NaCrF<sub>6</sub> (space group R-3) was studied in r2SCAN+U (remark: the magnetic order is undecided), where its largest local moment equals 0.86 μ_B, its μ<sub>0M</sub> equals 0.11 T and its FM stabilisation energy against the most favourable competing order equals 0.0 meV per magnetic atom.

Sr<sub>3</sub>Ca<sub>3</sub>Mn<sub>5</sub>TiO<sub>18</sub> (space group P3) was studied in r2SCAN+U, where its largest local moment equals 2.53 μ_B, its μ<sub>0M</sub> equals 0.00 T and its FM stabilisation energy against the most favourable competing order equals -40 meV per magnetic atom.

Ti<sub>3</sub>VO<sub>6</sub> (space group R3) was studied in DFT (r2SCAN), where its largest local moment equals 1.79 μ_B, its μ<sub>0M</sub> equals 0.11 T, its absolute spin polarisation at the Fermi level equals 100 % and its FM stabilisation energy against the most favourable competing order equals 62 meV per magnetic atom.

Ho<sub>5</sub>Th<sub>3</sub>Os<sub>2</sub>Al<sub>2</sub> (space group F-43m) was studied in DFT (r2SCAN) (remark: 4f moments left out; the magnetic order is undecided), where its largest local moment equals 0.11 μ_B, its μ<sub>0M</sub> equals 0.03 T, its absolute spin polarisation at the Fermi level equals 11 % and its FM stabilisation energy against the most favourable competing order equals 1.4 meV per magnetic atom.

Sc<sub>5</sub>O<sub>2</sub> (space group C2/c) was studied in DFT (r2SCAN), where its largest local moment equals 0.27 μ_B, its μ<sub>0M</sub> equals 0.00 T and its absolute spin polarisation at the Fermi level equals 0.00 %.

Sc<sub>3</sub>ZnC (space group Pm-3m) was studied in DFT (r2SCAN), where its largest local moment equals 0.15 μ_B, its μ<sub>0M</sub> equals 0.11 T, its absolute spin polarisation at the Fermi level equals 52 % and its FM stabilisation energy against the most favourable competing order equals 12 meV per magnetic atom.

Within r2SCAN+U, Mg<sub>8</sub>FeMo<sub>15</sub>O<sub>32</sub> (space group R-3m) is found to have a largest local moment of 4.01 μ_B, a μ<sub>0M</sub> of 0.03 T and a FM stabilisation energy against the most favourable competing order of -202 meV per magnetic atom.

Mn<sub>2</sub>IrB<sub>5</sub> (space group P-3m1) was studied in DFT (r2SCAN), where its largest local moment equals 0.73 μ_B, its μ<sub>0M</sub> equals 0.00 T, its absolute spin polarisation at the Fermi level equals 0.00 % and its FM stabilisation energy against the most favourable competing order equals -11 meV per magnetic atom.

Co<sub>7</sub>CrAs<sub>16</sub>O<sub>48</sub> (space group C2/m) was studied in r2SCAN+U, where its largest local moment equals 3.22 μ_B, its μ<sub>0M</sub> equals 0.02 T and its FM stabilisation energy against the most favourable competing order equals -7 meV per magnetic atom.

Cu<sub>3</sub>O<sub>4</sub> (space group C2/m) was studied in r2SCAN+U (remark: the magnetic order is undecided), where its largest local moment equals 0.37 μ_B, its μ<sub>0M</sub> equals 0.16 T, its absolute spin polarisation at the Fermi level equals 100 % and its FM stabilisation energy against the most favourable competing order equals 1 meV per magnetic atom.

CoGe3 (space group Cmce) was studied in DFT (r2SCAN) (remark: the magnetic order is undecided), where its largest local moment equals 0.33 μ_B, its μ<sub>0M</sub> equals 0.00 T, its absolute spin polarisation at the Fermi level equals 0.00 % and its FM stabilisation energy against the most favourable competing order equals -1 meV per magnetic atom.

VTe (space group P4/nmm) was studied in r2SCAN+rVV10, where its largest local moment equals 1.74 μ_B, its μ<sub>0M</sub> equals 0.00 T and its FM stabilisation energy against the most favourable competing order equals -114 meV per magnetic atom.

Ca7GdOF15 (space group P-6m2) was studied in DFT (r2SCAN) (remark: the magnetic order is undecided), where its largest local moment equals 6.67 μ_B.

U<sub>2</sub>Tc<sub>3</sub>Si<sub>5</sub> (space group P4/mnc) was studied in DFT (r2SCAN) (remark: the magnetic order is undecided), where its largest local moment equals 2.05 μ_B, its μ<sub>0M</sub> equals 0.00 T, its absolute spin polarisation at the Fermi level equals 0.00 % and its FM stabilisation energy against the most favourable competing order equals -4 meV per magnetic atom.

VNiPt<sub>2</sub> (space group P4/mmm) was studied in DFT (r2SCAN), where its largest local moment equals 1.58 μ_B, its μ<sub>0M</sub> equals 0.25 T, its absolute spin polarisation at the Fermi level equals 90 % and its FM stabilisation energy against the most favourable competing order equals 28 meV per magnetic atom.

Co<sub>5</sub>NiGeSi (space group Pmmn) was studied in DFT (r2SCAN), where its largest local moment equals 1.71 μ_B, its μ<sub>0M</sub> equals 1.00 T, its absolute spin polarisation at the Fermi level equals 46 % and its FM stabilisation energy against the most favourable competing order equals 60 meV per magnetic atom.

Within r2SCAN+rVV10, Li4Hg16Cd13Mn2Se32 (space group Cmm2) is found to have a largest local moment of 4.26 μ_B, a μ<sub>0M</sub> of 0.00 T, an absolute spin polarisation at the Fermi level of 0.00 % and a FM stabilisation energy against the most favourable competing order of -5 meV per magnetic atom.

Within DFT (r2SCAN), BaSrTcO<sub>5</sub> (space group Pnma) (remark: the magnetic order is undecided) is found to have a largest local moment of 0.44 μ_B, a μ<sub>0M</sub> of 0.00 T and a FM stabilisation energy against the most favourable competing order of -2 meV per magnetic atom.

NiGa<sub>3</sub>V<sub>4</sub>O<sub>16</sub> (space group P-1) was studied in r2SCAN+U (remark: the magnetic order is undecided), where its largest local moment equals 1.01 μ_B, its μ<sub>0M</sub> equals 0.04 T and its FM stabilisation energy against the most favourable competing order equals 0.0 meV per magnetic atom.

CaNiO<sub>3</sub> (space group Pnma) was studied in r2SCAN+U, where its largest local moment equals 0.81 μ_B, its μ<sub>0M</sub> equals 0.00 T, its absolute spin polarisation at the Fermi level equals 100 % and its FM stabilisation energy against the most favourable competing order equals 55 meV per magnetic atom.

Within DFT (r2SCAN), CsSrMnCrN<sub>4</sub> (space group Pbcm) (remark: the magnetic order is undecided) is found to have a largest local moment of 1.03 μ_B, a μ<sub>0M</sub> of 0.03 T and an absolute spin polarisation at the Fermi level of 48 %.

CoRh<sub>2</sub>Zn (space group P4/mmm) was studied in DFT (r2SCAN), where its largest local moment equals 2.40 μ_B, its μ<sub>0M</sub> equals 0.82 T, its absolute spin polarisation at the Fermi level equals 57 % and its FM stabilisation energy against the most favourable competing order equals 175 meV per magnetic atom.

Within DFT (r2SCAN), Ag<sub>3</sub>Nb<sub>4</sub>O<sub>12</sub> (space group P-1) is found to have a largest local moment of 0.44 μ_B, a μ<sub>0M</sub> of 0.00 T and a FM stabilisation energy against the most favourable competing order of -2 meV per magnetic atom.

Experimentally, FeTiO3 (ilmenite, R-3) has an ordered moment of 4 μB (for Fe). Within r2SCAN+U, FeTiO<sub>3</sub> (space group P-1) is found to have a largest local moment of 3.42 μ_B, a μ<sub>0M</sub> of 0.00 T and a FM stabilisation energy against the most favourable competing order of -3 meV per magnetic atom.

Ba<sub>2</sub>Y<sub>2</sub>Bi<sub>3</sub> (space group R-3m) was studied in r2SCAN+rVV10 (remark: the magnetic order is undecided), where its largest local moment equals 0.06 μ_B, its μ<sub>0M</sub> equals 0.04 T and its absolute spin polarisation at the Fermi level equals 18 %.

Within DFT (r2SCAN), Sc<sub>2</sub>Fe<sub>3</sub>Co (space group P-43m) is found to have a largest local moment of 2.56 μ_B, a μ<sub>0M</sub> of 0.90 T, an absolute spin polarisation at the Fermi level of 20 % and a FM stabilisation energy against the most favourable competing order of 156 meV per magnetic atom.

Within r2SCAN+U+rVV10, NiCrO<sub>4</sub> (space group Cmcm) is found to have a largest local moment of 1.66 μ_B, a μ<sub>0M</sub> of 0.00 T and a FM stabilisation energy against the most favourable competing order of -7 meV per magnetic atom.

Within DFT (r2SCAN), ScMoGe (space group P-62m) (remark: the magnetic order is undecided) is found to have a largest local moment of 0.65 μ_B, a μ<sub>0M</sub> of 0.17 T, an absolute spin polarisation at the Fermi level of 20 % and a FM stabilisation energy against the most favourable competing order of 3 meV per magnetic atom.

SrGd7Sc8HO15 (space group Cm) was studied in DFT (r2SCAN) (remark: the magnetic order is undecided), where its largest local moment equals 6.87 μ_B, its μ<sub>0M</sub> equals 0.14 T and its FM stabilisation energy against the most favourable competing order equals -5 meV per magnetic atom.

Within DFT (r2SCAN), FeRhSn (space group F-43m) is found to have a largest local moment of 3.20 μ_B, a μ<sub>0M</sub> of 0.64 T, an absolute spin polarisation at the Fermi level of 47 % and a FM stabilisation energy against the most favourable competing order of 131 meV per magnetic atom.

Within DFT (r2SCAN), LiGdSi<sub>2</sub>N<sub>4</sub> (space group Pc) (remark: the magnetic order is undecided) is found to have a largest local moment of 6.86 μ_B, a μ<sub>0M</sub> of 0.00 T and a FM stabilisation energy against the most favourable competing order of 0.0 meV per magnetic atom.

Sr<sub>8</sub>CuSn<sub>7</sub>O<sub>24</sub> (space group P-1) was studied in r2SCANh, where its largest local moment equals 0.58 μ_B, its μ<sub>0M</sub> equals 0.00 T and its FM stabilisation energy against the most favourable competing order equals -5 meV per magnetic atom.